Within r2SCAN, C on P's site next to a vacancy of P in zinc-blende InP in F-43m (charge +2, atom: C with 4 In at 2.17 to 2.27 Å, part of the defect) is found to have a ground-state q_Bader(C) of -1.14 e.
Within r2SCAN on r2SCAN+rVV10 geometries, a C atom (in a molecule with no bond to the surface; bonded to 2 O and C) of intact adsorbed acetic acid on α-quartz SiO2(0001) with 9.7 geminal silanols per nm² (coverage 0.70 per nm²) (remark: less sure, as electrons probably drifted into a level that the hole pulls down) is found to have a final-state partial charge on C from Bader analysis, including the charge of the core hole of 0.48 e and a Bader electrons gained by the adsorbate upon core-hole creation (overestimates the charge transfer) of 0.13.
Within r2SCAN on r2SCAN+rVV10 geometries, a C atom (in C2H6Si; bonded to 3 H and Si, and to Ta of the surface) of reacted SiMe3Cl (split into C2H6Si (on Ta), CH3 (on Ta) and Cl (on Ta)) on bare θ-TaN(0001), ending in Ta (adsorbate coverage of 1.12 per nm²) (remark: the surface is metastable, as it has a lower form; other products may be lower) is found to have a Bader atomic charge q(C) in the electronic ground state of -0.76 e, a final-state partial charge on C from Bader analysis, including the charge of the core hole of -1.42 e and a Bader electrons gained by the adsorbate upon core-hole creation (overestimates the charge transfer) of 0.71.
A C atom (bonded to 3 C and Ru) of intact adsorbed Ru(EtCp)2 on clean p(2×2)-reconstructed Si0.5Ge0.5(100) surface with asymmetric dimers (adsorbate coverage of 0.82 per nm²) was studied in r2SCAN on r2SCAN+rVV10 geometries (remark: one random arrangement of the alloy; partly dissociated, with a bond stretched by over 18%), where its Bader atomic charge q(C) in the electronic ground state equals -0.07 e.
Within r2SCAN on r2SCAN+rVV10 geometries, a C atom (in C12H29N3Ta; bonded to 2 H, N and C; one of 4 alike) of the adsorbed product of the step O-H* + Ta(NtBu)(NEt2)3 → O-Ta(NtBu)(NEt2)2* + HNEt2 on hydroxylated monoclinic HfO2(-111), with 2.3 terminal OH and 2.3 bridging OH per nm² (coverage 0.76 per nm²) (remark: the product may have lower forms) is found to have a Bader atomic charge q(C) in the electronic ground state of 0.38 e, a final-state partial charge on C from Bader analysis, including the charge of the core hole of -0.77 e, a Bader electrons gained by the adsorbate upon core-hole creation (overestimates the charge transfer) of 0.16 and an initial-state C 1s CLS range over like atoms (max − min) of 0.65 eV.
Be on Si's site next to interstitial O in 4H-SiC in P63mc (4H polytype, charge -2, on the Si site with 4 C at 1.89 to 1.90 Å, atom: C with 1 O at 1.43 Å and 3 Si at 1.82 to 1.86 Å, 1.4 Å from the defect) was studied in r2SCAN, where its ground-state q_Bader(C) equals -1.56 e and its shift in the QTAIM atomic charge of C from its value in the defect-free crystal equals 1.17 e.
Within r2SCAN on r2SCAN+rVV10 geometries, a C atom (bonded to 2 H, N and C; one of 6 alike) of intact adsorbed Ta(NtBu)(NEt2)3 on bare Mo(110) slab (adsorbate coverage of 0.65 per nm²) is found to have a Bader atomic charge q(C) in the electronic ground state of 0.37 e, a final-state partial charge on C from Bader analysis, including the charge of the core hole of -0.77 e, a Bader electrons gained by the adsorbate upon core-hole creation (overestimates the charge transfer) of 0.60 and an initial-state C 1s CLS range over like atoms (max − min) of 0.55 eV.